| Formula | Symmetry | Functional | Result |
|---|---|---|---|
| Ba2ScInSnO3 | P4/nmm | r2SCAN | ρ_calc 6.01 g/cc; energy relative to competing phases 31 meV per atom; cohesive energy Ec 5.19 eV atom⁻¹; total density of states (TDOS) at EF 0.06 per eV per atom |
| Ni2(Se2O7)(SeO4) | Amm2 | r2SCAN+U+rVV10 | ρ_calc 4.27 g/cc; energy relative to competing phases 37 meV per atom |
| Cs3LiCuCl5 | Pnma | r2SCAN+rVV10 | ρ_calc 3.47 g/cc; energy relative to competing phases 18 meV per atom; cohesive energy Ec 3.42 eV atom⁻¹ |
| CaNi2O2 | P-3m1 | r2SCAN | ρ_calc 5.41 g/cc; energy relative to competing phases 372 meV per atom; cohesive energy Ec 4.80 eV atom⁻¹ |
| Ti8CuC3N4 | P4_332 | r2SCAN | ρ_calc 5.39 g/cc; cohesive energy Ec 6.48 eV atom⁻¹; total density of states (TDOS) at EF 0.334 per eV per atom |
| Rb2GeW3O12 | P4_332 | r2SCAN | ρ_calc 6.33 g/cc; energy relative to competing phases -11 meV per atom; cohesive energy Ec 5.82 eV atom⁻¹ |
| ErZnSi | P6_3/mmc | r2SCAN | ρ_calc 7.64 g/cc; energy relative to competing phases 12 meV per atom; total density of states (TDOS) at EF 0.43 per eV per atom |
| CaSn2As2 | R-3m | r2SCAN+rVV10 | ρ_calc 5.47 g/cc; energy relative to competing phases -50 meV per atom; cohesive energy Ec 3.68 eV atom⁻¹; total density of states (TDOS) at EF 0.06 per eV per atom |
| NaSr2Y3Ag3Te9 | Pnma | r2SCAN | ρ_calc 5.76 g/cc; energy relative to competing phases 35 meV per atom; cohesive energy Ec 3.84 eV atom⁻¹; total density of states (TDOS) at EF 0.25 per eV per atom |
| Sr2Al(PO4)(OH)4 | I-4 | r2SCAN | ρ_calc 3.41 g/cc; energy relative to competing phases 15 meV per atom; cohesive energy Ec 5.07 eV atom⁻¹ |
| Ge6O11(TeO3) | P2_1 | r2SCAN+rVV10 | ρ_calc 6.11 g/cc; cohesive energy Ec 4.92 eV atom⁻¹ |
| SrMn15TeS15 | Cm | HSE06 | ρ_calc 4.22 g/cc |
| Y4O4(O2)F2 | R-3m | r2SCAN | ρ_calc 5.07 g/cc; energy relative to competing phases 66 meV per atom; cohesive energy Ec 6.59 eV atom⁻¹ |
| SrSn2Bi | P4/mmm | r2SCAN+rVV10 | ρ_calc 7.53 g/cc; energy relative to competing phases 76 meV per atom; cohesive energy Ec 3.26 eV atom⁻¹; total density of states (TDOS) at EF 0.63 per eV per atom |
| LiSrMgGaSe4 | I-4 | r2SCAN | ρ_calc 4.22 g/cc; cohesive energy Ec 3.70 eV atom⁻¹ |
| cubic perovskite strontium chromite | Pm-3m | r2SCAN+U | ρ_calc 5.60 g/cc; energy relative to competing phases 46 meV per atom; total density of states (TDOS) at EF 0.57 per eV per atom |